Simulation summary

According to PBEsol, the (1 1 1) face of L12 TmPt3 (4.7 Å thin film) has a calculated E_gap of 0.00 eV.
According to HSE06, the (0 0 1) face of ZrNi4P2 (space group No. 136) (5.3 Å thin film) (remark: doubtful: it includes the strain energy of another functional's geometry) has a specific surface energy of 2.11 J m-2.
At the HSE06 level, the (1 0 0) face of YHf2Zr3N6 (space group No. 12) (6.9 Å thin film) shows a calculated E_gap of 0.00 eV.
At the LDA level, Au at the Cu position (next to 8 Al) in Pt2NiCu2Al7 (space group No. 8) (dopant: Au, 12.5%) shows an electronic density of states near the Fermi level (within about 0.4 eV) of 0.408 states/eV per atom.
At the HSE12s level, the (11-20) surface of CsSnSb (space group P63mc) (9.0 Å film) shows a calculated E_gap of 0.86 eV.
According to WC, the neutral Sn self-interstitial in MgZnSn3O8 (space group No. 8) (relative to the pure elements, supercell of 26 atoms) (remark: doubtful: it includes the strain energy of another functional's geometry) has an E_form of 3.34 eV.
At the MACE-MPA-0 (machine-learned potential) level, a neutral H interstitial in Ga3Al5P8 (space group Amm2) (32-atom cell, from the pure elements) shows an E_form of 1.24 eV.
At the HSE06 level, the (010) surface of La2PtSi2 (space group C2/m) (6.4 Å film) shows a work function Φ of 3.40 eV.
According to r2SCAN, La2Ni2Zn (space group Immm) has an electronic density of states near the Fermi level (within about 0.2 eV) of 0.765 states/eV per atom.
According to r²SCAN+D3(BJ), a 2D form of Sc2BiSbTe6 (space group No. 6) (2 layers thick) has a ⟨d_NN⟩ of 2.934 Å, a z_max − z_min of the atomic positions of 17.55 Å and an avg. interlayer spacing of 10.38 Å.
At the PBEsol level, Pd at the Ag position in W4Ag (space group No. 87) (1/5 substitution) shows an energy of substitution of -1.12 eV.
At the r2SCAN level, the (11-20) face of PtCuAl (space group No. 164) (4.2 Å thin film) shows a work function Φ of 4.78 eV.
According to LDA, the (1 0 0) face of Ag4Cu (space group No. 63) (4.0 Å thin film) (remark: doubtful: it includes the strain energy of another functional's geometry) has a specific surface energy of 1.56 J m-2.
According to r2SCAN, Si substituting for Ga (site 1 of 7) in Ga7AlP8 (space group R3m) (1 in 21) has a calculated energy gap between occupied and unoccupied states of 0.000 eV.
According to HSE06, the (110) surface of V2MoCr (space group Fm-3m) (8.4 Å film) has an electronic density of states near the Fermi level (within about 0.2 eV) of 0.761 states/eV per atom.
According to PBEsol, the (0 1 0) face of Sc6As2S (space group No. 12) (5.6 Å thin film) has an electronic density of states near the Fermi level (within about 0.2 eV) of 1.239 states/eV per atom.
At the LDA level, Ti4N3 (space group No. 139) (remark: doubtful: it includes the strain energy of another functional's geometry) shows a ΔE_f of -2.01 eV/atom.
According to MACE-MPA-0 (machine-learned potential), a neutral Hg-site vacancy (site 4 of 4) in ordered Hg0.875Zn0.125Te (space group No. 38) (relative to the pure elements, supercell of 32 atoms) has an E_form of 0.53 eV.
At the HSEsol+SOC level, the (0 1 0) face of V5Ge (space group No. 65) (18.4 Å thin film) (remark: doubtful: it includes the strain energy of another functional's geometry) shows a specific surface energy of 3.46 J m-2.
According to SevenNet-0 (machine-learned potential), Se at the S position (next to 3 Cu and 1 Ge) in copper germanium sulphide (space group No. 44) (1/15 substitution) has an energy of substitution of 0.24 eV.
At the PBEsol level, a neutral In-on-Ag antisite (5-fold site) in La2Ag3Zn4In (space group P-4m2) (30-atom cell) shows an electronic density of states near the Fermi level (within about 0.4 eV) of 0.665 states/eV per atom.
At the DSH level, a neutral S-on-W antisite defect (site 2 of 3) in W3MoS2Te6 (space group No. 25) (48 atoms/cell) shows a calculated widest gap in the density of states around E_F of 0.520 eV and a calculated energy gap between occupied and unoccupied states of 0.520 eV.
According to r2SCAN, a neutral N interstitial in HfPt6Ga (space group P4/mmm) (32-atom cell) has an electronic density of states near the Fermi level (within about 0.4 eV) of 0.404 states/eV per atom.
According to HSE06@PBE, the (0 1 0) face of LiC2HO2 (space group No. 2) (4.7 Å thin film) has a calculated E_gap of 4.45 eV.